Rh4RuV3 (Amm2), substitutional Mn on the vanadium site (Mn_V) (site 1 of 3), 1-in-12 replacement by SevenNet-0 (machine-learned potential) => ΔE_sub 0.7 eV
Mg6Si2N (Fm-3m), substitutional Sn on the Mg site (Sn_Mg), 1-in-48 replacement by r2SCAN+rVV10 (remark: doubtful) => ΔE_sub 1.0 eV
bismuth oxytelluride (I4/mmm), substitutional Pd on the Bi site (Pd_Bi), 1-in-10 replacement by r²SCAN => ΔE_sub 0.9 eV
TiHfAsP (P63mc), substitutional Te on the P site (Te_P), 1-in-8 replacement by r2SCAN+rVV10 (remark: doubtful: it includes the strain energy of another functional's geometry) => ΔE_sub 2.3 eV
CuCNS (P63mc), substitutional vanadium on the Cu site, 1-in-8 replacement by GGA-PBEsol => ΔE_sub 1.4 eV
3R-niobium(IV) selenide (R3m), substitutional Bi on the Se site (Bi_Se) (site 1 of 2), 1-in-32 replacement by rVV10 => ΔE_sub 1.6 eV
Zn5Mg3S5Se3 (Pm), substitutional P on the Se site (P_Se) (site 3 of 3), 1-in-6 replacement by LDA (remark: doubtful: it includes the strain energy of another functional's geometry) => ΔE_sub 2.1 eV
AlTa2ZrC2 (P63/mmc), substitutional Nb on the Zr site (Nb_Zr), 1-in-8 replacement by r²SCAN => ΔE_sub 0.7 eV
Mo2TiSi2C5 (P3m1), substitutional Ga on the Si site (Ga_Si) (site 1 of 2), 1-in-8 replacement by PET-OMAD-S (machine-learned potential) => ΔE_sub 1.5 eV
AlGa2P2As (P3m1), substitutional S on the P site (S_P) (site 3 of 4), 1-in-12 replacement by HSE06 (remark: doubtful: it includes the strain energy of another functional's geometry) => ΔE_sub 0.9 eV
Ru2NiAgAl6 (C2), Si substituting for Al (site 4 of 6), 1 in 18 by PET-OMat-S (machine-learned potential) => ΔE_sub 1.0 eV
ZrB2 (P-3m1), Sc substituting for Zr, 1 in 18 by SOGGA => ΔE_sub 0.3 eV
Sc2SbBi (P63/mmc), substitutional Cd on the Sc site (Cd_Sc), 1-in-16 replacement by HSE06 (remark: doubtful: it includes the strain energy of another functional's geometry) => ΔE_sub 2.7 eV
4Hb-TaSe2 (P63/mmc), Si substituting for Se (site 1 of 2), 1 in 24 by HSE06 (remark: doubtful: it includes the strain energy of another functional's geometry) => ΔE_sub 2.4 eV
Pd7Ru (Fm-3m), substitutional Ni on the Ru site (Ni_Ru), 1-in-4 replacement by HSE06 (remark: doubtful) => ΔE_sub -0.6 eV
gallium(III) antimonide, substitutional W on the Ga site (W_Ga), 1-in-16 replacement by r2SCAN+rVV10 (remark: doubtful: a missing or small moment may come from starting with too little spin, or none) => ΔE_sub 4.1 eV
In3BiSe6 (P21/m), substitutional Pb on the In site (Pb_In) (site 2 of 3), 1-in-12 replacement by GGA-PBEsol => ΔE_sub 0.8 eV
monoclinic digallium trisulfide (Cc), substitutional Al on the Ga site (Al_Ga) (site 1 of 2), 1-in-16 replacement by LDA (remark: doubtful: it includes the strain energy of another functional's geometry) => ΔE_sub -1.0 eV
ZnAg2Mg (Fm-3m), substitutional Li on the Mg site (Li_Mg), 1-in-8 replacement by PBEsol+SOC (remark: doubtful) => ΔE_sub -0.1 eV
AlGaPt2Sr (I-4m2), substitutional Ir on the Pt site (Ir_Pt), 1-in-10 replacement by GGA-PBEsol => ΔE_sub 0.9 eV
SnSrS2 (Pmc21), substitutional O on the S site (O_S) (next to 4 Sn and 2 Sr), 1-in-16 replacement by MACE-MPA-0 (machine-learned potential) => ΔE_sub -1.1 eV
Sn2GeS3Se3 (P3m1), substitutional Cl on the Se site (Cl_Se) (site 2 of 3), 1-in-12 replacement by r2SCAN+D3(BJ) => ΔE_sub -1.1 eV
Al8CuPt2Rh (P422), substitutional Ga on the Al site (Ga_Al), 1-in-16 replacement by GGA-PBEsol => ΔE_sub 0.3 eV
Mo8TaTi3 (Immm), substitutional Cr on the Mo site (Cr_Mo) (next to 9 Mo, 2 Ta and 3 Ti), 1-in-24 replacement by r²SCAN => ΔE_sub 0.7 eV
W2TaN3 (P3m1), substitutional O on the N site (O_N) (site 3 of 6), 1-in-24 replacement by LDA (remark: doubtful: it includes the strain energy of another functional's geometry) => ΔE_sub -1.2 eV
δ-Ni2Al3 (P-3m1), substitutional Li on the Ni site (Li_Ni), 1-in-12 replacement by GGA-PBEsol => ΔE_sub 1.6 eV
BiAs2S4 (P1), substitutional Ge on the As site (Ge_As) (site 4 of 4), 1-in-8 replacement by LDA => ΔE_sub 0.2 eV
Pd2Sb (Cc), substitutional Bi on the Sb site (Bi_Sb) (9-fold site), 1-in-12 replacement by BEEF-vdW (remark: doubtful: it includes the strain energy of another functional's geometry) => ΔE_sub 0.7 eV
Ga5ZnY (P4/mmm), substitutional In on the Ga site (In_Ga) (11-fold site), 1-in-20 replacement by GGA-PBEsol => ΔE_sub 0.2 eV
Ta2Pt9In (P4/mmm), Mo substituting for Ta, 1 in 4 by r²SCAN => ΔE_sub 1.9 eV
InY3N2 (P63/mmc), substitutional Hf on the Y site (Hf_Y) (6-fold site), 1-in-18 replacement by HSE06 => ΔE_sub 0.3 eV
Ca2RuZn3 (R-3m), Sr substituting for Ca, 1 in 8 by PET-OMAD-S (machine-learned potential) => ΔE_sub 0.6 eV